Computed values

gaseous Hf(NMe2), name: (dimethylamido)hafnium
functional: binary-encounter-Bethe (BEB) theory on Hartree-Fock orbitals with an ωB97M-V threshold
remark: not checked against measurements; Hartree-Fock's electronic state may differ from DFT's
50 eV total electron ionisation (EI) cross-section: 13.9 Å²
70 eV total electron ionisation (EI) cross-section: 14.0 Å²
100 eV total electron ionisation (EI) cross-section: 13.2 Å²
200 eV total electron ionisation (EI) cross-section: 10.1 Å²
500 eV total electron ionisation (EI) cross-section: 5.79 Å²
1000 eV total electron ionisation (EI) cross-section: 3.48 Å²

gaseous FeCl, name: iron monochloride
functional: binary-encounter-Bethe (BEB) theory on Hartree-Fock orbitals with an ωB97M-V threshold
remark: not checked against measurements; Hartree-Fock's electronic state may differ from DFT's; a ground state's spin is unsure
50 eV total electron ionisation (EI) cross-section: 6.84 Å²
70 eV total electron ionisation (EI) cross-section: 6.97 Å²
100 eV total electron ionisation (EI) cross-section: 6.66 Å²
200 eV total electron ionisation (EI) cross-section: 5.30 Å²
500 eV total electron ionisation (EI) cross-section: 3.22 Å²
1000 eV total electron ionisation (EI) cross-section: 2.00 Å²

gaseous Cu(dmap)2, name: bis(1-dimethylamino-2-propoxo)copper
functional: binary-encounter-Bethe (BEB) theory on Hartree-Fock orbitals with an ωB97M-V threshold
remark: not checked against measurements; its ionization threshold is unsure; Hartree-Fock's electronic state may differ from DFT's
50 eV total electron ionisation (EI) cross-section: 31.1 Å²
70 eV total electron ionisation (EI) cross-section: 34.1 Å²
100 eV total electron ionisation (EI) cross-section: 34.2 Å²
200 eV total electron ionisation (EI) cross-section: 28.6 Å²
500 eV total electron ionisation (EI) cross-section: 17.6 Å²
1000 eV total electron ionisation (EI) cross-section: 10.9 Å²

gaseous WI2, name: tungsten diiodide
functional: binary-encounter-Bethe (BEB) theory on Hartree-Fock orbitals with an ωB97M-V threshold
remark: not checked against measurements; Hartree-Fock's electronic state may differ from DFT's
50 eV total electron ionisation (EI) cross-section: 15.4 Å²
70 eV total electron ionisation (EI) cross-section: 15.2 Å²
100 eV total electron ionisation (EI) cross-section: 14.0 Å²
200 eV total electron ionisation (EI) cross-section: 10.4 Å²
500 eV total electron ionisation (EI) cross-section: 5.79 Å²
1000 eV total electron ionisation (EI) cross-section: 3.44 Å²

gaseous P(OEt)2, name: diethoxophosphorus
functional: binary-encounter-Bethe (BEB) theory on Hartree-Fock orbitals with an ωB97M-V threshold
remark: not checked against measurements
50 eV total electron ionisation (EI) cross-section: 15.0 Å²
70 eV total electron ionisation (EI) cross-section: 16.2 Å²
100 eV total electron ionisation (EI) cross-section: 16.1 Å²
200 eV total electron ionisation (EI) cross-section: 13.0 Å²
500 eV total electron ionisation (EI) cross-section: 7.76 Å²
1000 eV total electron ionisation (EI) cross-section: 4.73 Å²

gaseous As(NMe2), name: (dimethylamido)arsenic
functional: binary-encounter-Bethe (BEB) theory on Hartree-Fock orbitals with an ωB97M-V threshold
remark: not checked against measurements; a ground state's spin is unsure
50 eV total electron ionisation (EI) cross-section: 11.3 Å²
70 eV total electron ionisation (EI) cross-section: 11.7 Å²
100 eV total electron ionisation (EI) cross-section: 11.2 Å²
200 eV total electron ionisation (EI) cross-section: 8.65 Å²
500 eV total electron ionisation (EI) cross-section: 4.97 Å²
1000 eV total electron ionisation (EI) cross-section: 2.99 Å²

gaseous NbF, name: niobium monofluoride
functional: binary-encounter-Bethe (BEB) theory on Hartree-Fock orbitals with an ωB97M-V threshold
remark: not checked against measurements; Hartree-Fock's electronic state may differ from DFT's
50 eV total electron ionisation (EI) cross-section: 6.23 Å²
70 eV total electron ionisation (EI) cross-section: 6.44 Å²
100 eV total electron ionisation (EI) cross-section: 6.25 Å²
200 eV total electron ionisation (EI) cross-section: 5.07 Å²
500 eV total electron ionisation (EI) cross-section: 3.08 Å²
1000 eV total electron ionisation (EI) cross-section: 1.90 Å²

gaseous Sn(vinyl)3, name: trivinyltin
functional: binary-encounter-Bethe (BEB) theory on Hartree-Fock orbitals with an ωB97M-V threshold
remark: not checked against measurements
50 eV total electron ionisation (EI) cross-section: 18.2 Å²
70 eV total electron ionisation (EI) cross-section: 18.8 Å²
100 eV total electron ionisation (EI) cross-section: 17.9 Å²
200 eV total electron ionisation (EI) cross-section: 13.7 Å²
500 eV total electron ionisation (EI) cross-section: 7.86 Å²
1000 eV total electron ionisation (EI) cross-section: 4.72 Å²